SiC [No. 25] by PET-OMAD-S (machine-learned potential) (remark: doubtful: it includes the strain energy of another functional's geometry) -> E_form 0.77 eV/atom; vs experiment: SiC (β, cubic, F-43m): formation enthalpy -65.3 kJ/mol (298 K)